Calculated properties

TiRh2, (010) film, about 8 Å thick, with Ni for the outermost Rh / HISS / density of states within about 0.2 eV of the Fermi level 0.477 states/eV per atom
ScHfZr6 (Amm2) / r2SCAN+SOC / density of states within about 0.4 eV of the Fermi level 0.872 states/eV per atom
Ba2Si3 (Cmcm) / LDA (remark: doubtful: it includes the strain energy of another functional's geometry) / formation energy -0.53 eV/atom
MnAsSe4, Ti substituting for Mn in a sheet, 16.7% Ti / r²SCAN / density of states within about 0.4 eV of the Fermi level 0.287 states/eV per atom / spin polarisation near the Fermi level 2.93 % / net spin moment of the cell 11.74 μB / largest spin moment on one atom 3.141 μB
Ir4Sb3AsTe4 (P1) / r2SCAN0 (remark: doubtful: it includes the strain energy of another functional's geometry) / energy of mixing from IrAsTe and IrSbTe in the Pca21 structure 20.21 meV/atom
Sc2Ni3Zn (P63/mmc), (10-10) surface, 4.3 Å film / r2SCAN+rVV10 / density of states within about 0.2 eV of the Fermi level 0.683 states/eV per atom
Mg2TaPd9 (P4/mmm), neutral nitrogen interstitial (N_i), pure-element reservoirs, 24-atom supercell / PET-OMAD-S (machine-learned potential) / formation energy 1.14 eV
Nb3S4 (P63/m), Ta substituting for Nb, 1 in 12 / GGA-PBEsol / substitution energy 0.29 eV
In2S (R-3m), neutral missing sulfur atom (v_S), supercell size: 24 atoms / GGA-PBEsol / density of states within about 0.4 eV of the Fermi level 0.370 states/eV per atom
ScAuGa (P-6m2), silicon substituting for gallium (Si_Ga), 1/12 substitution / HSE / substitution energy 0.10 eV
BaAl2S2Se2 (Cccm) / WC / volume 26.6 Å³/atom
(100) BaCa2Au2 surface (I4/mmm), slab thickness = 7.2 Å / r2SCAN+SOC (remark: doubtful: it includes the strain energy of another functional's geometry) / surface energy 0.54 J/m2
Ba2SrPd4Sn3 (P-4m2), neutral missing tin atom (v_Sn) (5-fold site), pure-element reservoirs, 30-atom supercell / HSE (remark: doubtful: it includes the strain energy of another functional's geometry) / formation energy 2.21 eV
FeSi (Pm-3m), tin substituting for silicon (Sn_Si), 1/16 substitution / r²SCAN / density of states within about 0.4 eV of the Fermi level 0.513 states/eV per atom
(001) MgTi4O8 surface (F-43m), slab thickness = 12.6 Å / PBEsol+DMFT / largest lasting moment of a d shell in the paramagnet 0.326 μB / largest instantaneous moment of a d shell 1.315 μB / mass enhancement of the quasiparticles 1.496
ZrTi2TaGe2 (P4mm) / GGA-PBEsol / density of states within about 0.4 eV of the Fermi level 0.684 states/eV per atom